PBEsol gives Sr2AlIn in Cm (remark: doubtful: the cell and its end members may not have kept one structure) an alloy formation enthalpy from the R-3m parent compounds SrAl and SrIn of 22.70 meV/atom.